We ran HSE06 on r2SCAN geometries on an In atom (neighbours O at 2.08, 2.08, 2.13, 2.13 and 2.18 Å; nearest metal Zn at 2.98 Å; 3.24 Å from the defect) at interstitial H (charge 0; as H on metal; nearest metals Zn at 1.8 Å, Zn at 1.8 Å, Zn at 1.9 Å, Zn at 2.8 Å and In at 3.2 Å) in amorphous In-Zn-O with In:Zn = 1:2 (remark: a learned potential made the glass; this method's Ga and In couplings were 30 to 70% too small in two measured radicals; the isotropic part lacks core polarization; this form is never the stable one in HSE06) and found that its isotropic hyperfine interaction with the indium-115 nucleus is -32.8 MHz, its ¹¹⁵In A-tensor principal value (smallest by absolute value) is -32.4 MHz, its middle eigenvalue of the In-115 hyperfine matrix (ordered by magnitude) is -32.9 MHz and its principal ¹¹⁵In hyperfine coupling constant of greatest magnitude is -33.0 MHz.